First-principles data

Q: What does r2SCAN give for the recoil ejection of Ir from the surface of adsorbate-free Ir(111) (kick along the outward normal to the Ir atom, which has 9 Ir-Ir bonds to the surface and is outermost, 0.76 nm² cell at 0 K)?
A: The mean length of its Ir-Ir bonds to the surface before the kick is 2.70 Å, the Bader effective charge of the struck iridium atom before momentum transfer is -0.06 e and the mean Bader charge on the bonded Ir neighbors before the kick is -0.02 e.

Q: What does HSE06-D3(BJ)//r2SCAN+rVV10 give for the reaction I* + H* → HI(g) (recombinative desorption) at neighbouring atoms of two dimers in one row (Ge-I and Sn-H) on 2×1-reconstructed Ge(001), otherwise H-terminated (2.56 nm² cell) (remark: r2SCAN+rVV10 missed its lab check on barriers; no saddle was found)?
A: The activation energy Ea is 2.37 eV.

Task: estimate the r2SCAN+rVV10 result for wurtzite GaN co-doped with Li (4.17% of cation sites) and Ta (4.17% of cation sites) (stress-free, one quasi-random Ga44Li2Ta2N48 cell).
Answer: effective coordination number of gallium 3.9, mean Ga bond length 1.943 Å, effective coordination number of lithium 3.9, mean Li bond length 2.036 Å, effective coordination number of tantalum 4.0 and mean Ta bond length 1.944 Å

Q: What does r2SCAN give for Os on Pt's site in PtAl2 (Fm-3m)?
A: The QTAIM atomic charge q(Os) is -4.77 e, the μ(Os) is 0 Bohr magnetons, the defect relaxation volume is -0.4 Å^3 and the nearest Os–Al separation is 2.51 Å.